boron nitride (BN), B recoil, hexagonal BN structure, atom with 3 N neighbours, 192 atoms at 0 K, lattice from r2SCAN+rVV10, recoil direction [0.37 -1 0.63 0.62] (58° from a bond), passing 0.6 Å from the N atom 4.1 Å along the path
functional: r2SCAN molecular dynamics
remark: not checked against measurements
energy stored in the relaxed damage (after a recoil of 42.8 eV): 15.39 eV

transition state for diffusion of H into the Si-terminated C49-TiSi2(021) surface, axes a < c < b, the most weakly bound atom of an adsorbed layer of 9.8 H atoms/nm² (8 per cell), with the others left on the surface, between its most stable site up to 2.37 Å deep and that 2.37 to 4.73 Å deep
functional: rev-vdW-DF2
remark: the real surface would probably be partly covered by its own adatoms; the saddle leads to a state with another adatom moved
vibrational frequency of H in the fixed host (lower of two modes across the path): 841 cm⁻¹
vibrational frequency of H in the fixed host (higher of two modes across the path): 1451 cm⁻¹

Rh(100): H2* → 2 H*
functional: optB88-vdW//rev-vdW-DF2
remark: not checked against measurements
reaction energy (each species adsorbed separately): -0.89 eV

Ga dangling bond (backed by two As and one O) with Mg in place of the Ga near the interface of Al2O3 on cation-terminated In0.5Ga0.5As(001), 0.4 Å from interface 1 into the In0.5Ga0.5As, whose upper (001) face is cation-terminated and abuts Al2O3
functional: DFT (r2SCAN)
remark: one site in one model; shallow levels aren't counted
stable charge across the gap of In0.5Ga0.5As: 0.00 e

baddeleyite (zirconium dioxide), vanadium dopant on a zirconium site, global-minimum configuration found for each charge state
functional: DD-r2SCAN
remark: not checked against measurements
transition level above valence band (0/-1): 2.68 eV
pressure coefficient of the transition level's height above the valence band (0/-1): 20 meV/GPa
pressure coefficient of the transition level's depth below the conduction band (0/-1): -18 meV/GPa

Ni(111) with an adatom, reaction Ni* + 2 HCl(g) + pyridine(g) → NiCl2(py)(g) + H2(g) (py = pyridine) at the added Ni atom (originally bonded to 3 Ni), 1.30 nm² cell
functional: r2SCAN+rVV10
remark: not checked against measurements
overall reaction energy per atom removed: -1.69 eV

vanadium aluminum carbide (V2AlC) (space group P6_3/mmc), boron hopping between interstitial positions
functional: DFT (r2SCAN)
remark: not checked against measurements
migration barrier for diffusion in three dimensions (without zero-point energy): 2.74 eV
migration barrier for diffusion in three dimensions (with zero-point energy): 2.78 eV

monoclinic P21/c Hf0.5Zr0.5O2 co-doped with Al (3.12%) and P (3.12%) on the cation sublattice, 0 GPa, Hf15Zr15AlPO64 quasirandom supercell, single configuration
functional: r2SCAN+rVV10
remark: not checked against measurements
Hill bulk modulus: 213 GPa
Hill shear modulus: 90 GPa

reaction MoH2Cp2* + O* → MoH2(Cp)* + cyclo[CH(O)CHCHCHCH]* on Mo(321)
functional: harmonic transition-state theory on RPBE//rev-vdW-DF2
remark: an adsorbate's ring lies on the surface, and has nearly left its metal; the path's real top is probably higher; only an estimate, as no saddle converged
log10 of the forward rate constant in s⁻¹ (200 °C, per site at unit coverages): -14.3
log10 of the forward rate constant in s⁻¹ (300 °C, per site at unit coverages): -9.5
log10 of the forward rate constant in s⁻¹ (400 °C, per site at unit coverages): -6.2

gallium zinc oxide (amorphous, 1 Ga per 1 Zn), O atom (of a hydroxyl; neighbours Ga at 1.87 Å (which has 4 O), Zn at 2.00 Å (4 O); H at 0.966 Å; 0.97 Å from the defect) at interstitial H (charge +1; as a hydroxyl; nearest metals Ga at 2.4 Å, Zn at 2.6 Å, Ga at 3.2 Å, Zn at 3.4 Å and Zn at 3.6 Å)
functional: LAK with a full core hole on r2SCAN geometries
remark: such values missed their lab check; a learned potential made the glass; includes a lasting rearrangement of the glass
shift of the onset of the O K-edge absorption (relative to the same atom without the defect): 1.52 eV
shift of the centroid of the O K-edge absorption (relative to the same atom without the defect): 0.89 eV

gas-phase oxidative addition Ir(MeCp) + H2S → IrH(MeCp)(SH)
functional: PBE0-D3(BJ)//ωB97X-D3(BJ)
remark: the same calculation in ωB97M-V missed its lab check on activation energies; strong spin-orbit coupling is left out
activation enthalpy at 298 K (from separated reactants, singlet path): -133.2 kJ/mol

Si22C22O33H66 supercell representing low-k OSG (SiCOH) with one terminal methyl per Si, reaction Si-O + H2S → Si-SH + H-O of one molecule with one Si-O bond, at the bond giving the lowest saddle point located
functional: PBE0-D3(BJ) on r2SCAN+rVV10 geometries
remark: barely checked against measurements; the glass is a bond-switching model; probably about 0.2 eV too low, to judge by coupled cluster on molecules
activation barrier (from the molecule's lowest state beside the bond): 1.74 eV

a-InGaZnO4 model prepared by cooling at 3 K/ps, In atom (bonded to 5 O; 3.74 Å from the defect) at an O vacancy holding one H (charge +1; as H on metal; the missing O was bonded to 1 In, 1 Ga and 1 Zn; nearest metals Zn at 1.8 Å, In at 2.0 Å, Ga at 2.5 Å, Ga at 3.3 Å and In at 3.7 Å)
functional: LAK on r2SCAN geometries
remark: such values missed their lab check, which had only other elements; a learned potential made the glass
quadrupole coupling C_Q of ¹¹⁵In: 114 MHz

the reaction [CH3][N]1[SiH]2[N]([CH3])[C]12[CH3]* → cyclo[C(CH3)(NCH3)N(CH3)SiH]* on Co(0001)
functional: r2SCAN+rVV10//rev-vdW-DF2
remark: the same calculation in rev-vdW-DF2 missed its lab check; the path may rise further; it probably has a faster way to split; only an estimate, as no saddle converged; further bonds break past the saddle
activation barrier from the adsorbed reactant: 1.27 eV
energy of the transition state relative to the gas-phase reactant: -2.43 eV

polar orthorhombic HfO2 with Ce substituting for 12.5% of the cations, Hf28Ce4O64 SQS (one configuration), (111) film strained biaxially by +2%, collective polarization reversal with role reversal of polar and spacer layers
functional: DFT (r2SCAN)
remark: not checked against measurements
energy of the reversed state relative to the start, with the dopants left in place: 6.4 meV per formula unit
spontaneous polarization (half the charge switched along c): 41.4 μC/cm²

layered Ruddlesden-Popper perovskite Ca4Zr3O10, single-domain P21/c phase at 0 K, (001) thin film with -2% in-plane biaxial strain, axes as in the undistorted RP cell, a ≤ b, strain held fixed
functional: DFT (PBEsol)
remark: not checked against measurements; the Ruddlesden-Popper cell can't hold tilts that may lower it
mean static permittivity: 31.8
static permittivity normal to the film: 39.4
static permittivity along a: 27.9
static permittivity along b: 27.9
static permittivity along c: 39.4